According to r²SCAN, HfPtIn (P-62m) has a closest Pt–In contact distance of 2.69 Å and a closest Hf–Pt contact distance of 2.91 Å.
According to r²SCAN, SrIn3 (Cmcm) has an average QTAIM charge of Sr of 1.33 e and an average QTAIM charge of In of -0.44 e.
According to r²SCAN, K6SnF12 (R-3) has a volume magnetization μ_0M of 0.064 T and a spin polarization of the density of states at the Fermi level of -100 %.
At the r²SCAN level, scheelite calcium wolframate shows a m* of holes parallel to the (001) plane of 2.3 mₑ and a m*_h,∥c of 19 mₑ.